compound	space group	theory	mean distance from the Mn site to its 9 nearest neighbours [Å]
Zr4MnPdP2	Pm, no. 6	PBEsol	2.657